DFT results

Within r2SCAN+rVV10, the (110) surface of BeGeAsP (Cc) is found to have a surface energy of 1.22 J/m².

Within r2SCAN+rVV10, NiPdTe (P4/nmm, No. 129) is found to have a net magnetic moment of 0.00 μB per atom.

Within r2SCAN+rVV10, the (0001) facet of DySiO (R-3m, No. 166) (remark: 4f levels left out) is found to have an ionization potential of 3.26 eV.

Within HSE06, Ba3Ta2O8 (R-3m) is found to have a computed least direct gap of 6.11 eV.

Within r2SCAN+rVV10, ordered Mg$_{0.5}$Hg$_{0.5}$Te (P-4m2, No. 115) is found to have a computed least direct gap of 1.02 eV.

Within r2SCAN, chalcopyrite zinc germanium phosphide is found to have a lattice thermal conductivity in its best direction at 300 K by the Boltzmann equation in r2SCAN of 41.57 W/(m K).

LuScO3 (P63cm) was studied in HSE06, with r2SCAN's spin-orbit correction, where its computed band gap in the photodiode equals 4.56 eV.

Mg$_{2}$CoTa$_{2}$O$_{8}$ (C2/c, No. 15) was studied in r2SCAN (remark: without LO-TO splitting), where its highest zone-center phonon frequency equals 849 cm⁻¹.